When interstitial Tc in diamond cubic Si (Fd-3m) (charge 0, spin 1/2, about D2d symmetry) is calculated with PBEsol on HSE06 geometries (remark: not a gapped ground state in this method; sensitive to the k-mesh), the net spin on all the Si atoms is 0.73 electrons and the net spin on all the Tc atoms is 0.27 electrons.